Computed values

Calculations on hexagonal MgB2(10-10) on tetragonal ZrO2(101) with r²SCAN+rVV10 with HSE06 band edges (remark: this method failed a lab check: a barrier's change between two metals on one substrate) yield an n-type barrier height of 1.30 eV and a p-type barrier height of 4.39 eV.